First-principles data

We ran r²SCAN on LaNa2BiS4 [P-1] (under uniaxial strain of -3% in the [001] direction, other dimensions fixed) and found that its mean nearest-neighbour distance is 2.817 Å, its shortest Na–neighbor distance in the first coordination shell is 2.798 Å and its longest Na–neighbour distance in the first coordination sphere is 3.018 Å.